Calculated properties

Calculations on Zn$_{2}$TlKF$_{6}$ (Fm$\bar{3}$m) with PBEsol yield a volume of 13.6 Å³/atom.
Calculations on ordered Hg$_{0.375}$Mg$_{0.625}$S$_{0.625}$Se$_{0.375}$ (P3m1) with PET-MAD-S 1.6 (machine-learned potential) yield a volume of 25.3 Å³/atom.
With PET-MAD-S 1.6 (machine-learned potential), we obtain for Ta3Ru (Immm) a volume of 16.7 Å³/atom.
Calculations on TaCa$_{2}$O$_{4}$ (I4/mmm) (at 2 GPa) with HSE06 yield a volume of 13.3 Å³/atom.
Calculations on NiCo$_{4}$ (I4/m) with PET-OMat-S (machine-learned potential) yield a volume of 10.8 Å³/atom.
With r²SCAN+rVV10, we obtain for SnCdAg$_{2}$STe$_{3}$ (Cm) a volume of 30.7 Å³/atom.
Calculations on NiSc$_{2}$Mg (P4/mmm) with PBEsol yield a volume of 19.0 Å³/atom.
Calculations on MoHf (Cmme) with r2SCAN yield a volume of 18.5 Å³/atom.